We ran r2SCAN on Se on the Br site (6-fold site) in tetragonal CsLi2BaBr5 [P4/mmm] (1 of 20 replaced) and found that its lattice constant a is 5.326 Å, its lattice constant c is 10.15 Å, its mean distance from the doped site to its 2 nearest neighbours is 2.504 Å and its change in volume per atom is 0.205 %.
When Co on the Ni site in cubic MoPtNi4 [F-43m] (1 of 16 replaced) is calculated with r2SCAN, the lattice constant a is 6.570 Å, the mean distance from the doped site to its 6 nearest neighbours is 2.316 Å and the change in volume per atom is -0.129 %.
When Hf substituting for Ti in Ti2Cr2AlC3 [P63/mmc] (8.33% Hf) is calculated with PBEsol, the lattice constant a is 2.946 Å, the lattice constant c is 22.59 Å, the mean distance from the doped site to its 6 nearest neighbours is 2.195 Å and the change in volume per atom is 1.169 %.
We ran HSE06 on Al2S2Se [I41md] and found that its lattice constant a is 6.867 Å and its lattice constant c is 10.46 Å.
We ran PBEsol on tetragonal ZrCuSi2 [P4/nmm] and found that its lattice constant a is 3.675 Å and its lattice constant c is 8.977 Å.
When Si on the Ga site in orthorhombic Ga2Al5P7 [Imm2] (1 of 4 replaced) is calculated with r2SCAN, the lattice constant a is 3.920 Å, the lattice constant b is 26.97 Å, the lattice constant c is 5.374 Å, the mean distance from the doped site to its 4 nearest neighbours is 2.281 Å and the change in volume per atom is -0.880 %.
We ran r2SCAN on As on the Co site in β-CoGa (1 of 16 replaced) and found that its lattice constant a is 2.890 Å and its mean distance from the doped site to its 8 nearest neighbours is 2.657 Å.
When trigonal Cs2IrPdO6 [P-3m1] is calculated with r2SCAN (remark: not the ground state), the lattice constant a is 6.365 Å and the lattice constant c is 5.276 Å.
We ran PBEsol on KAg2AlF6 [R-3] and found that its lattice constant a is 5.952 Å and its lattice constant c is 14.06 Å.
When tetragonal CaMgGe [P4/nmm] is calculated with r2SCAN, the lattice constant a is 4.406 Å and the lattice constant c is 7.294 Å.
We ran r2SCAN on hexagonal Ti2NAs [P6_3/mmc] and found that its lattice constant a is 3.194 Å and its lattice constant c is 11.61 Å.
We ran r2SCAN on Sn3SiGe4 [Amm2] and found that its lattice constant a is 4.231 Å, its lattice constant b is 8.464 Å and its lattice constant c is 12.03 Å.